CsSrCaO₆I [R3] / DSH / calculated band gap Eg: 6.49 eV